Calculated properties

PBE0-D3(BJ) run on gas-phase reaction Zn(OiPr)2 → Zn(OH)(OiPr) + propene finished: size of the imaginary frequency along the reaction coordinate at the transition state = 1797 cm⁻¹, C···H separation in the TS structure for the bond undergoing scission = 1.432 Å, O···C separation in the TS structure for the bond undergoing scission = 1.826 Å, TS O-H bond distance (bond being made) = 1.210 Å